Relaxed structures from a DFT study of these cases:
- the reaction Ga(SCH3)* + Cl* + CH3SH(g) → Ga(SCH3)2* + HCl(g) at a top Ga atom (originally bonded to 3 N and 2 Cl) on GaN(0001), with three Cl for every four top Ga atoms
- a top Ga atom (originally bonded to 3 N and 2 Cl) carrying 1 SCH3 (the surface has 1 Cl fewer) on GaN(0001), with three Cl for every four top Ga atoms
- a top Ga atom (originally bonded to 3 N and 2 Cl) carrying 2 SCH3 (the surface has 2 Cl fewer) on GaN(0001), with three Cl for every four top Ga atoms

They can include metastable forms and reference structures, such as a clean host or a free molecule. Learned potentials proposed many of the starting structures, and made any amorphous part.

A slab (C2Cl7Ga48H15N48S2), relaxed in r2SCAN+rVV10 with the first 57 atoms held:
122
Lattice="11.0056 0 0 -5.5028 9.5311 0 0 0 32.5" pbc="T T F"
H 1.829 0.009 6
H -0.906 1.589 6
H 1.829 3.167 6
H 7.332 3.187 6
H 4.597 4.766 6
H 7.332 6.345 6
H 1.829 6.364 6
H -0.906 7.943 6
H 1.829 9.522 6
N 7.339 0.003 7.02
N 4.586 1.589 6.954
N 10.085 1.589 7.02
N 1.836 3.18 7.02
N 7.339 3.174 7.02
N -0.917 4.766 6.954
N 4.582 4.766 7.02
N -3.667 6.357 7.02
N 1.836 6.351 7.02
N -0.921 7.943 7.02
N 4.586 7.943 6.954
N -3.667 9.528 7.02
Ga 3.708 0.068 7.603
Ga 0.917 1.589 7.639
Ga 6.341 1.589 7.603
Ga 3.708 3.109 7.603
Ga -1.795 3.245 7.603
Ga 0.838 4.766 7.603
Ga 6.42 4.766 7.639
Ga -1.795 6.286 7.603
Ga 3.708 6.422 7.603
Ga 0.917 7.943 7.639
Ga 6.341 7.943 7.603
Ga 3.708 9.463 7.603
N 3.668 0 9.56
N 9.171 0 9.56
N 0.917 1.589 9.56
N 6.42 1.589 9.56
N -1.834 3.177 9.56
N 3.668 3.177 9.56
N 0.917 4.766 9.56
N 6.42 4.766 9.56
N -1.834 6.354 9.56
N 3.668 6.354 9.56
N -4.586 7.943 9.56
N 0.917 7.943 9.56
Ga 1.834 0 10.198
Ga 7.337 0 10.198
Ga -0.917 1.589 10.198
Ga 4.586 1.589 10.198
Ga 1.834 3.177 10.198
Ga 7.337 3.177 10.198
Ga -0.917 4.766 10.198
Ga 4.586 4.766 10.198
Ga -3.669 6.354 10.198
Ga 1.834 6.354 10.198
Ga -0.917 7.943 10.198
Ga 4.586 7.943 10.198
N 1.832 0.009 12.141
N 4.596 1.585 12.129
N 10.055 1.573 12.144
N 1.831 3.164 12.141
N 7.35 3.208 12.122
N 4.555 4.761 12.132
N -3.662 6.355 12.141
N -0.931 7.936 12.142
N 1.832 9.522 12.139
N -0.885 4.758 12.15
N 1.837 6.371 12.153
N 4.607 7.944 12.164
Ga 6.44 1.61 12.737
Ga 6.388 4.777 12.746
Ga 3.669 0.009 12.781
Ga 0.883 1.586 12.773
Ga -1.825 3.185 12.79
Ga 3.666 3.153 12.791
Ga 0.955 4.765 12.809
Ga -1.824 6.329 12.792
Ga 3.674 6.364 12.808
Ga -4.557 7.947 12.814
Ga 0.895 7.952 12.799
Ga 3.652 9.507 12.827
N 6.486 1.669 14.64
N 3.674 0.022 14.722
N 0.824 1.577 14.694
N 3.671 3.114 14.737
N -1.821 3.2 14.747
N 6.338 4.794 14.662
N -1.811 6.291 14.744
N 0.853 7.966 14.744
N 1.014 4.76 14.769
N 3.685 6.37 14.758
N -4.502 7.942 14.786
N 3.622 9.47 14.804
Ga 7.344 3.277 15.311
Ga 7.269 0.018 15.43
Ga 1.843 0.061 15.413
Ga 4.659 1.56 15.39
Ga 10.019 1.568 15.393
Ga 1.834 3.098 15.421
Ga -0.838 4.74 15.433
Ga 4.532 4.74 15.376
Ga 7.361 6.282 15.382
Ga 1.852 6.411 15.411
Ga -0.98 7.933 15.371
Ga 4.635 7.921 15.456
S 6.155 1.138 17.204
S 2.422 1.563 17.188
Cl 7.613 4.756 17.228
Cl 9.607 1.467 17.536
Cl -0.124 4.539 17.511
Cl 4.234 4.489 17.526
Cl 2.022 7.216 17.457
Cl 5.366 7.825 17.533
Cl -1.712 7.854 17.456
C 1.671 1.579 18.839
H 0.833 2.269 18.835
C 5.795 0.517 18.859
H 0.453 8.974 18.889
H 1.331 0.569 19.056
H 4.753 0.745 19.079
H 6.457 1.039 19.548
H 2.441 1.899 19.538

A slab (C2Cl7Ga48H15N48S2), relaxed in r2SCAN+rVV10 with the first 57 atoms held:
122
Lattice="11.0056 0 0 -5.5028 9.5311 0 0 0 32.5" pbc="T T F"
H 1.829 0.009 6
H -0.906 1.589 6
H 1.829 3.167 6
H 7.332 3.187 6
H 4.597 4.766 6
H 7.332 6.345 6
H 1.829 6.364 6
H -0.906 7.943 6
H 1.829 9.522 6
N 7.339 0.003 7.02
N 4.586 1.589 6.954
N 10.085 1.589 7.02
N 1.836 3.18 7.02
N 7.339 3.174 7.02
N -0.917 4.766 6.954
N 4.582 4.766 7.02
N -3.667 6.357 7.02
N 1.836 6.351 7.02
N -0.921 7.943 7.02
N 4.586 7.943 6.954
N -3.667 9.528 7.02
Ga 3.708 0.068 7.603
Ga 0.917 1.589 7.639
Ga 6.341 1.589 7.603
Ga 3.708 3.109 7.603
Ga -1.795 3.245 7.603
Ga 0.838 4.766 7.603
Ga 6.42 4.766 7.639
Ga -1.795 6.286 7.603
Ga 3.708 6.422 7.603
Ga 0.917 7.943 7.639
Ga 6.341 7.943 7.603
Ga 3.708 9.463 7.603
N 3.668 0 9.56
N 9.171 0 9.56
N 0.917 1.589 9.56
N 6.42 1.589 9.56
N -1.834 3.177 9.56
N 3.668 3.177 9.56
N 0.917 4.766 9.56
N 6.42 4.766 9.56
N -1.834 6.354 9.56
N 3.668 6.354 9.56
N -4.586 7.943 9.56
N 0.917 7.943 9.56
Ga 1.834 0 10.198
Ga 7.337 0 10.198
Ga -0.917 1.589 10.198
Ga 4.586 1.589 10.198
Ga 1.834 3.177 10.198
Ga 7.337 3.177 10.198
Ga -0.917 4.766 10.198
Ga 4.586 4.766 10.198
Ga -3.669 6.354 10.198
Ga 1.834 6.354 10.198
Ga -0.917 7.943 10.198
Ga 4.586 7.943 10.198
N 1.832 0.009 12.141
N 4.596 1.586 12.129
N 10.055 1.573 12.143
N 1.831 3.163 12.141
N 7.35 3.208 12.122
N -0.885 4.758 12.15
N 4.555 4.761 12.132
N -3.662 6.355 12.141
N -0.931 7.936 12.142
N 1.832 9.522 12.139
N 1.837 6.371 12.153
N 4.607 7.944 12.164
Ga 6.441 1.61 12.736
Ga 6.388 4.777 12.746
Ga 3.669 0.009 12.781
Ga 0.883 1.585 12.773
Ga -1.825 3.186 12.789
Ga 3.665 3.153 12.792
Ga 0.955 4.765 12.81
Ga -1.824 6.329 12.791
Ga 3.674 6.365 12.808
Ga -4.557 7.947 12.815
Ga 0.895 7.952 12.799
Ga 3.652 9.507 12.826
N 6.487 1.668 14.64
N 3.674 0.022 14.721
N 0.823 1.577 14.694
N 3.67 3.113 14.739
N -1.821 3.202 14.745
N 6.338 4.793 14.661
N -1.811 6.291 14.742
N 0.853 7.966 14.744
N 1.015 4.76 14.77
N 3.685 6.371 14.758
N -4.501 7.943 14.787
N 3.621 9.471 14.804
Ga 7.345 3.278 15.311
Ga 7.269 0.017 15.431
Ga 1.844 0.062 15.415
Ga 4.661 1.56 15.387
Ga 10.018 1.568 15.391
Ga 1.833 3.096 15.423
Ga -0.838 4.741 15.432
Ga 4.532 4.74 15.376
Ga 7.361 6.282 15.382
Ga 1.852 6.411 15.411
Ga -0.98 7.933 15.371
Ga 4.636 7.922 15.455
S 6.149 1.139 17.203
S 2.414 1.56 17.197
Cl 7.613 4.758 17.227
Cl 9.597 1.48 17.534
Cl -0.126 4.546 17.511
Cl 4.232 4.493 17.526
Cl 2.022 7.222 17.456
Cl 5.364 7.837 17.534
Cl -1.715 7.852 17.454
C 1.626 1.556 18.832
C 5.782 0.519 18.857
H 0.889 2.353 18.862
H 0.463 8.98 18.893
H 1.144 0.591 18.97
H 4.734 0.724 19.063
H 6.425 1.057 19.551
H 2.41 1.719 19.568

A slab (C2Cl7Ga48H15N48S2), relaxed in r2SCAN+rVV10 with the first 57 atoms held:
122
Lattice="11.0056 0 0 -5.5028 9.5311 0 0 0 32.5" pbc="T T F"
H 1.829 0.009 6
H -0.906 1.589 6
H 1.829 3.167 6
H 7.332 3.187 6
H 4.597 4.766 6
H 7.332 6.345 6
H 1.829 6.364 6
H -0.906 7.943 6
H 1.829 9.522 6
N 7.339 0.003 7.02
N 4.586 1.589 6.954
N 10.085 1.589 7.02
N 1.836 3.18 7.02
N 7.339 3.174 7.02
N -0.917 4.766 6.954
N 4.582 4.766 7.02
N -3.667 6.357 7.02
N 1.836 6.351 7.02
N -0.921 7.943 7.02
N 4.586 7.943 6.954
N -3.667 9.528 7.02
Ga 3.708 0.068 7.603
Ga 0.917 1.589 7.639
Ga 6.341 1.589 7.603
Ga 3.708 3.109 7.603
Ga -1.795 3.245 7.603
Ga 0.838 4.766 7.603
Ga 6.42 4.766 7.639
Ga -1.795 6.286 7.603
Ga 3.708 6.422 7.603
Ga 0.917 7.943 7.639
Ga 6.341 7.943 7.603
Ga 3.708 9.463 7.603
N 3.668 0 9.56
N 9.171 0 9.56
N 0.917 1.589 9.56
N 6.42 1.589 9.56
N -1.834 3.177 9.56
N 3.668 3.177 9.56
N 0.917 4.766 9.56
N 6.42 4.766 9.56
N -1.834 6.354 9.56
N 3.668 6.354 9.56
N -4.586 7.943 9.56
N 0.917 7.943 9.56
Ga 1.834 0 10.198
Ga 7.337 0 10.198
Ga -0.917 1.589 10.198
Ga 4.586 1.589 10.198
Ga 1.834 3.177 10.198
Ga 7.337 3.177 10.198
Ga -0.917 4.766 10.198
Ga 4.586 4.766 10.198
Ga -3.669 6.354 10.198
Ga 1.834 6.354 10.198
Ga -0.917 7.943 10.198
Ga 4.586 7.943 10.198
N 1.8 0.022 12.141
N 7.345 0.007 12.129
N 4.589 1.58 12.131
N 7.326 3.188 12.127
N 4.587 4.755 12.141
N -3.64 6.376 12.136
N 1.835 6.352 12.147
N -0.906 7.948 12.137
N 4.585 7.909 12.147
N 10.079 1.587 12.152
N 1.834 3.172 12.154
N -0.914 4.76 12.151
Ga 3.643 0.001 12.75
Ga 0.895 1.609 12.83
Ga 6.421 1.593 12.773
Ga 3.677 3.158 12.79
Ga 9.148 3.18 12.784
Ga 0.92 4.764 12.809
Ga 6.431 4.795 12.756
Ga 3.663 6.323 12.819
Ga -1.804 6.359 12.802
Ga -4.586 7.947 12.794
Ga 0.933 7.955 12.78
Ga 3.674 9.503 12.772
N 6.425 1.609 14.715
N 3.691 3.127 14.736
N 9.109 3.185 14.733
N 6.455 4.843 14.667
N -4.585 7.951 14.738
N 0.955 7.981 14.711
N -1.902 9.528 14.665
N 3.682 9.462 14.705
N 0.847 1.637 14.815
N 0.922 4.764 14.753
N 3.659 6.274 14.795
N -1.759 6.371 14.772
Ga 1.795 0.021 15.394
Ga 7.358 0.047 15.401
Ga 4.584 1.527 15.381
Ga 9.982 1.579 15.364
Ga 1.855 3.2 15.439
Ga 7.283 3.231 15.383
Ga -0.902 4.737 15.419
Ga 4.643 4.704 15.399
Ga -3.621 6.395 15.375
Ga 1.808 6.364 15.42
Ga 4.595 7.883 15.399
Ga -0.889 8 15.352
S -0.234 9.488 17.078
S 5.705 3.484 17.171
Cl 8.602 1.184 17.262
Cl 2.4 3.494 17.537
Cl -0.902 4.11 17.509
Cl -3.225 6.474 17.515
Cl 1.339 6.664 17.532
Cl 4.574 7.557 17.546
Cl 1.726 0.243 17.55
C 5.95 4.121 18.853
H 5.762 5.19 18.854
C -0.581 9.439 18.851
H 4.184 0.676 19.071
H 6.981 3.917 19.134
H -0.98 8.453 19.078
H 5.86 0.077 19.377
H 5.249 3.593 19.495

A slab (C2Cl7Ga48H15N48S2), relaxed in r2SCAN+rVV10 with the first 57 atoms held:
122
Lattice="11.0056 0 0 -5.5028 9.5311 0 0 0 32.5" pbc="T T F"
H 1.829 0.009 6
H -0.906 1.589 6
H 1.829 3.167 6
H 7.332 3.187 6
H 4.597 4.766 6
H 7.332 6.345 6
H 1.829 6.364 6
H -0.906 7.943 6
H 1.829 9.522 6
N 7.339 0.003 7.02
N 4.586 1.589 6.954
N 10.085 1.589 7.02
N 1.836 3.18 7.02
N 7.339 3.174 7.02
N -0.917 4.766 6.954
N 4.582 4.766 7.02
N -3.667 6.357 7.02
N 1.836 6.351 7.02
N -0.921 7.943 7.02
N 4.586 7.943 6.954
N -3.667 9.528 7.02
Ga 3.708 0.068 7.603
Ga 0.917 1.589 7.639
Ga 6.341 1.589 7.603
Ga 3.708 3.109 7.603
Ga -1.795 3.245 7.603
Ga 0.838 4.766 7.603
Ga 6.42 4.766 7.639
Ga -1.795 6.286 7.603
Ga 3.708 6.422 7.603
Ga 0.917 7.943 7.639
Ga 6.341 7.943 7.603
Ga 3.708 9.463 7.603
N 3.668 0 9.56
N 9.171 0 9.56
N 0.917 1.589 9.56
N 6.42 1.589 9.56
N -1.834 3.177 9.56
N 3.668 3.177 9.56
N 0.917 4.766 9.56
N 6.42 4.766 9.56
N -1.834 6.354 9.56
N 3.668 6.354 9.56
N -4.586 7.943 9.56
N 0.917 7.943 9.56
Ga 1.834 0 10.198
Ga 7.337 0 10.198
Ga -0.917 1.589 10.198
Ga 4.586 1.589 10.198
Ga 1.834 3.177 10.198
Ga 7.337 3.177 10.198
Ga -0.917 4.766 10.198
Ga 4.586 4.766 10.198
Ga -3.669 6.354 10.198
Ga 1.834 6.354 10.198
Ga -0.917 7.943 10.198
Ga 4.586 7.943 10.198
N 1.803 0.022 12.143
N 7.343 0.006 12.128
N 4.59 1.581 12.131
N 7.328 3.188 12.126
N 4.586 4.755 12.14
N -3.642 6.377 12.136
N 1.837 6.35 12.146
N -0.908 7.947 12.136
N 4.584 7.912 12.149
N 10.079 1.586 12.154
N 1.832 3.17 12.155
N -0.914 4.761 12.151
Ga 3.646 0.003 12.752
Ga 0.894 1.607 12.834
Ga 6.423 1.593 12.772
Ga 3.675 3.158 12.789
Ga 9.15 3.181 12.785
Ga 0.92 4.763 12.809
Ga 6.431 4.793 12.753
Ga 3.665 6.325 12.82
Ga -1.807 6.359 12.802
Ga -4.586 7.948 12.797
Ga 0.933 7.953 12.775
Ga 3.67 9.504 12.777
N 3.609 0 14.67
N 6.429 1.612 14.71
N 3.686 3.127 14.733
N 9.114 3.19 14.733
N 6.454 4.839 14.663
N -4.586 7.954 14.741
N 0.953 7.972 14.7
N 3.669 9.465 14.713
N 0.845 1.63 14.823
N 0.923 4.763 14.752
N 3.664 6.278 14.797
N -1.766 6.372 14.773
Ga -0.887 7.995 15.338
Ga 1.801 0.018 15.399
Ga 7.343 0.042 15.411
Ga 4.592 1.535 15.381
Ga 9.978 1.579 15.369
Ga 1.853 3.199 15.44
Ga 7.289 3.231 15.382
Ga -0.902 4.741 15.42
Ga 4.642 4.703 15.391
Ga -3.629 6.392 15.378
Ga 1.812 6.362 15.414
Ga 4.592 7.89 15.405
S -0.19 9.48 17.061
S 5.692 3.479 17.159
Cl 8.63 1.235 17.272
Cl 2.391 3.483 17.539
Cl -0.898 4.162 17.518
Cl -3.283 6.431 17.521
Cl 1.381 6.667 17.532
Cl 1.809 0.214 17.558
Cl 4.57 7.629 17.556
C 5.894 4.082 18.858
H 5.685 5.148 18.877
C -0.396 9.462 18.853
H 4.165 0.419 19.088
H 6.924 3.894 19.153
H -0.405 8.419 19.164
H 5.96 0.449 19.287
H 5.192 3.529 19.477
